First-principles data

TiSnPtS₆ (space group P3m1) by CAM-B3LYP => calculated Eg 3.5 eV
magnesium metasilicate (space group R3c) by M06 => calculated Eg 8.4 eV [lab value: MgSiO3 (enstatite, Pbca): band gap 8.8 eV (300 K, normal-incidence specular reflectance)]